{"formula": "HoNiAl4", "sg": "Cmcm", "xc": "DFT-r2SCAN", "average vacancy-set energy [eV]": 1.35}
{"formula": "LaPd2In2", "sg": "P21/m", "case": "(104)-oriented surface", "xc": "DFT-r2SCAN", "E_surf [J m⁻²]": 1.02}
{"formula": "Tb4HgS2", "sg": "Cmcm", "xc": "DFT-r2SCAN", "remark": "4f moments left out", "magnetic moment per atom [Bohr magnetons per atom]": 0.00}
{"formula": "BaMgTe2", "sg": "Pnma", "xc": "DFT-r2SCAN", "atomic volume [Å³ per atom]": 35.5}
{"formula": "orthorhombic CaHfO3", "sg": "Pnma", "xc": "r2SCAN+rVV10", "atomic volume [Å³ per atom]": 12.6}
{"formula": "Mg2Al2Se3S2", "sg": "P-3m1", "xc": "DFT-r2SCAN", "electronic dielectric permittivity ε_el (r2SCAN meta-GGA)": 5.07}
{"formula": "ScReSi", "sg": "Pnma", "xc": "DFT-r2SCAN", "elongation of the Wulff polyhedron": 1.02, "equilibrium crystal shape (ECS) flatness": 1, "percentage of total facet area from the dominant form in the equilibrium morphology [%]": 30, "mean specific surface energy of the Wulff polyhedron [J m⁻²]": 2.09, "nanoparticle formation energy (size 5 nm) [eV/atom]": -0.431, "equilibrium morphology sphericity": 0.95}
{"formula": "NiSi64", "sg": "R-3m", "case": "N(i)", "xc": "DFT-r2SCAN", "binding energy E_b of one inserted N atom [eV]": -0.52, "change in cell volume induced by one extra nitrogen atom [Å3]": 9.6, "change in total magnetic moment of the cell on adding one N atom [μB]": 0.99}